Computed values

| Formula | System | Functional | Remark | Result |
|---|---|---|---|---|
| (101) face of α-cristobalite SiO2 carrying 4.9 NH2 per nm² | etch step (*O)3Si(NH2) + HF(g) → (*O)2SiF(NH2) + *OH (HF breaking the Si-O back bond, with a neighbouring group of the surface as the proton's relay), simulation cell of 1.63 nm² | HSE06-D3(BJ)//r2SCAN+rVV10 with a ωB97M-V cluster correction | not checked against measurements; the surface is metastable, as it has a lower form | binding energy of the reactant to the surface (negative if bound) -0.70 eV; reaction energy ΔEr (product relative to isolated reactants) -0.23 eV |
| Ge(111):Br with one Br per top Ge | etch step (*Ge)3GeBr + NH3(g) → (*Ge)3Ge(NH2) + HBr(g) (NH3 replacing Br), surface area of 1.25 nm² per cell | RPBE//r2SCAN+rVV10 | not checked against measurements | initial-state adsorption energy E_ads (negative values indicate binding) 0.04 eV |